First-principles data

| Formula | Symmetry | Method | Remark | ΔH_mix relative to NiCu6Zn (P4/mmm) and NiAg6Zn (P4/mmm) [meV per atom] |
|---|---|---|---|---|
| tetragonal NiCu4Ag2Zn | P4/mmm | DFT (LDA) | doubtful: it includes the strain energy of another functional's geometry | 68.88 |